- Sc3AgC (space group Imma): r²SCAN wavelength (dip in reflectance) 720 nm, reflectance (dip in reflectance) 36 %
- Sc2Pt4GaAl (space group P4/mmm, tetragonal): r²SCAN wavelength (dip in reflectance) 460 nm, reflectance (dip in reflectance) 29 %
- Ca2RhZn (space group P2_1/m, monoclinic): r²SCAN wavelength (dip in reflectance) 390 nm, reflectance (dip in reflectance) 50 %
- Pd3ZnSb8 (space group R-3, rhombohedral): r²SCAN wavelength (dip in reflectance) 670 nm, reflectance (dip in reflectance) 59 %
- bcc Ta: r²SCAN wavelength (dip in reflectance) 550 nm, reflectance (dip in reflectance) 33 %
- Y8PtGe3Te4 (space group R-3m, rhombohedral): r²SCAN+rVV10 wavelength (dip in reflectance) 510 nm, reflectance (dip in reflectance) 32 %
- Ti2Pt2Au (space group P4/mbm, tetragonal): r²SCAN wavelength (dip in reflectance) 420 nm, reflectance (dip in reflectance) 43 %
- BaLaPt2 (space group R-3m, rhombohedral): r²SCAN wavelength (dip in reflectance) 570 nm, reflectance (dip in reflectance) 32 %
- ErPt3 (space group Pm-3m, cubic): r²SCAN wavelength (dip in reflectance) 740 nm, reflectance (dip in reflectance) 44 %
- MgPdCuZn (space group F-43m): r²SCAN wavelength (dip in reflectance) 410 nm, reflectance (dip in reflectance) 32 %
- Zr4RhCu (space group I422, tetragonal): r²SCAN wavelength (dip in reflectance) 480 nm, reflectance (dip in reflectance) 53 %
- Ca4Rh (space group Pm-3m): r²SCAN wavelength (dip in reflectance) 460 nm, reflectance (dip in reflectance) 44 %